First-principles data

Calculations on Sr2YSnN3 [P63mc, no. 186] with DFT-r2SCAN yield a magnetic moment per atom of 0.00 Bohr magnetons per atom.
With r2SCAN+rVV10, we obtain for a (101) slab of Na3VH6 [P21/c, no. 14] an ionization energy of 3.54 eV.
With r2SCAN+U, by a search for non-collinear orders, we obtain for MnO [P42/mnm, no. 136] a net magnetisation with non-collinear spins allowed of 0.00 μB per formula unit.
With r2SCAN+rVV10, we obtain for Mg2CrO3(OH)2 [Pbcm, no. 57] a magnetic moment per atom of 0.00 Bohr magnetons per atom.
Calculations on WCu [P-1] with DFT-r2SCAN yield a mean atomic volume of 13.8 Å3/atom.
Calculations on CuNiO2 [I41/amd, no. 141] with HSE06 fit to orders, Monte Carlo (remark: classical, and 610 K with the quantum factor) yield a Néel temperature from HSE06 energy mapping of 247 K.
With DFT-r2SCAN, we obtain for Y2WN4 [Pnma, no. 62] a D_calc of 6.43 g/cm3, a formation energy ΔE_cp relative to the most competing phases of -71 meV per atom and an E_coh per atom of 6.56 eV atom⁻¹.
Calculations on Be2As2O7 [P-1, no. 2] with DFT-PBEsol yield a bulk modulus B_0 of 181 GPa.
Calculations on MoSiO4 [C2/m, no. 12] with DFT-HSE06 yield a magnetic moment per atom of 0.00 Bohr magnetons per atom.
Calculations on SrI2 [Pbca, no. 61] with DFT-r2SCAN yield a magnetic moment per atom of 0.00 Bohr magnetons per atom.
Calculations on MgTiNb2 [P21/m, no. 11] with DFT-r2SCAN (remark: the magnetic order is undecided) yield a largest atom-resolved magnetic moment of 0.83 μB, a saturation magnetization of 0.02 T, an absolute DOS spin polarization at E_F of 1 % and an energy advantage of parallel spin alignment over the best alternative arrangement of 0.0 meV per magnetic atom.
Calculations on Ca2Fe3IrGe4 [P1] with DFT-r2SCAN yield a magnetic moment per atom of 0.00 Bohr magnetons per atom.
Calculations on SrLa2MnO6 [C2, no. 5] with r2SCAN+U yield a formation energy from the elements of -3.10 eV atom⁻¹.
With DFT-r2SCAN, we obtain for Ba3MoOSe4 [P-1, no. 2] a D_calc of 5.11 g/cm3, a formation energy ΔE_cp relative to the most competing phases of 90 meV per atom, an E_coh per atom of 4.73 eV atom⁻¹ and a DOS at E_F of 0.09 per eV per atom.
Calculations on Al2S3 [I-42d, no. 122] with DFT-r2SCAN yield a shear modulus of 1 GPa and an elastic modulus (E) of 3 GPa.
Calculations on YCu3Sb3 [P63/mmc] with r2SCAN+rVV10 yield a formation energy from the elements of -0.23 eV atom⁻¹.
Calculations on CuCoCr2Te6 [Cm, no. 8] with r2SCAN+rVV10 (remark: the magnetic order is undecided) yield a largest atom-resolved magnetic moment of 3.07 μB, a saturation magnetization of 0.00 T, an absolute DOS spin polarization at E_F of 0.00 % and an energy advantage of parallel spin alignment over the best alternative arrangement of -2 meV per magnetic atom.
Calculations on Cu4SiO6 [C222, no. 21] with r2SCAN+U yield a calculated E_g^dir of 1.96 eV.
Calculations on Ti4Fe2Ru7Al [R-3m, no. 166] with DFT-r2SCAN yield a shear modulus of 114 GPa and an elastic modulus (E) of 292 GPa.
With DFT-r2SCAN, we obtain for Pd2AuGaO5 [P-3m1] (remark: the magnetic order is undecided) a magnetic moment per atom of 0.00 Bohr magnetons per atom.
With PBEsol+DMFT at 600 K, we obtain for CrNb5O6 [P4/mmm, no. 123] (double counting: following, bands: pbesol, kelvin: 600) a magnetic-ion PDOS normalized to the total DOS at the poorer DMFT gap edge (0 when the gap is absent or determined by a wide band) of 0.00 %.
Calculations on RbSmGaH7 [P2/c, no. 13] with DFT-r2SCAN yield a mean atomic volume of 13.4 Å3/atom.
With DFT-r2SCAN, we obtain for LiAgAt2 [P-421m, no. 113] a magnetic moment per atom of 0.00 Bohr magnetons per atom.
With DFT-r2SCAN, we obtain for K8Os3TaNb4O24 [P4/mmm] a mean atomic volume of 12.4 Å3/atom.
With DFT-r2SCAN, we obtain for K2SrRu2O7 [I4/mmm, no. 139] a bulk modulus B_0 of 103 GPa.
With r2SCAN+rVV10, we obtain for the (0001) surface of PbSnS2 [R-3m] a surface energy of 0.35 J m-2.
Calculations on MnRuSi2 [P21, no. 4] with DFT-r2SCAN yield a bulk modulus B_0 of 184 GPa.
With DFT-r2SCAN, we obtain for AgInI4 [I-4] a formation energy from the elements of -0.55 eV atom⁻¹.
With DFT-HSE06, we obtain for CaMg2Ga2N4 [Cm, no. 8] a calculated VBM–CBM gap of 2.87 eV.
With DFT-r2SCAN, we obtain for Zr3Ti2Mn3 [R3m, no. 160] a magnetic moment per atom of 0.11 Bohr magnetons per atom.
Calculations on SrNiN [Pnma, no. 62] with DFT-r2SCAN yield a formation energy from the elements of -0.65 eV atom⁻¹.
With DFT-r2SCAN, we obtain for Cd7CoCr22S40 [C2] a D_calc of 4.09 g/cm3, a formation energy ΔE_cp relative to the most competing phases of 10 meV per atom and an E_coh per atom of 3.96 eV atom⁻¹.